Calculated properties

Within DFT (PBEsol), LuNbO4 (F-43m) (remark: doubtful) is found to have a hole mass (harmonic mean over directions) of 1.901 m_e. Within HLE17, tetragonal Al1 S4 Tl1 Zn1 (I-4) (remark: doubtful) is found to have a hole mass (harmonic mean over directions) of 1.151 m_e. Within r2SCAN+D3(BJ)-ATM, orthorhombic La1 O2 Sc1 Se2 (Aea2) (remark: doubtful) is found to have a hole mass (harmonic mean over directions) of 0.522 m_e. Within r2SCAN meta-GGA, monoclinic Br4 Ge1 K2 (C2/m) is found to have a hole mass (harmonic mean over directions) of 1.109 m_e. Within HISS, NaInGa2S4 (I4/m) is found to have a hole mass (harmonic mean over directions) of 1.521 m_e, a shear modulus (Hill average) of 9.95 GPa, a Young's modulus (Hill average) of 27.18 GPa, a highest zone-centre vibration of the computed cell of 399.9 cm⁻¹ and a Poisson's ratio (Hill average) of 0.365. Within TASK, orthorhombic ordered Mg0.4Cd0.6Se0.4Te0.6 (Imm2) is found to have a hole mass (harmonic mean over directions) of 0.461 m_e. Within DFT (PBEsol), cubic Br3 F1 Na4 (Pm-3m) (remark: doubtful) is found to have a hole mass (harmonic mean over directions) of 1.461 m_e. rhombohedral Fe1 Li1 O6 Sn2 (R3) was studied in DFT (PBEsol) (remark: not the ground state), where its hole mass (harmonic mean over directions) equals 1.850 m_e, its shear modulus (Hill average) equals 60.99 GPa, its Young's modulus (Hill average) equals 159.2 GPa, its elastic constant C11 equals 253.7 GPa, its elastic constant C12 equals 110.9 GPa and its elastic constant C13 equals 75.58 GPa. tetragonal Cu1 Sc1 Te2 (I-42d) was studied in r2SCAN meta-GGA (remark: doubtful), where its hole mass (harmonic mean over directions) equals 1.951 m_e. tetragonal Cs4 Cu1 O2 Rb1 Se1 (P4/mmm) was studied in HSE06 hybrid DFT (remark: doubtful), where its hole mass (harmonic mean over directions) equals 1.889 m_e. Within DFT (PBEsol), monoclinic Ag1 Rb1 S4 Sb2 (C2) is found to have a hole mass (harmonic mean over directions) of 0.516 m_e. Within r2SCAN+D3(BJ), orthorhombic Cd1 Hg2 S2 Se1 (Cmc2_1) (remark: doubtful: the gap is so narrow that the bands may be inverted) is found to have a hole mass (harmonic mean over directions) of 0.126 m_e.